First-principles data

Formula	Space group	Theory	Calculated band gap [eV]
K<sub>16</sub>Na<sub>16</sub>O<sub>48</sub>Te<sub>15</sub>Ti	No. 143	HSE06	4.29